Crystal  Symmetry  System  Method  Remark  Result
CdHg2ZnTe4  R3m  -  MACE-MPA-0 (machine-learned potential)  -  C44 12.04 GPa; VRH Poisson's ratio 0.327; aggregate compressional wave velocity VP 2.925 km s⁻¹; polycrystalline transverse sound velocity 1.483 km s⁻¹; Debye temperature from elastic wave velocities 151.1 K
AlFeSe4Sr  P4/nbm  under 1 GPa  PBEsol+DMFT  -  theoretical band gap 0.00 eV
Se3Sr4Te  I4/mmm  -  HSE06  -  atomic volume 32.6 Å³/atom
LaO8Ta2Y  C2  -1% (001) biaxial strain  PBEsol  doubtful  hole effective mass mh* harmonically averaged over directions 2.188 mₑ